Computed values

Crystal  Space group  Case  Method  E_surf [J/m²]
TaMoSi2C4  P3m1  (11-20) face, t_film = 6.3 Å  DFT-PBEsol  2.27